OFR2 gives TlPbI3 in Cmcm a formation enthalpy of -0.7 eV/atom.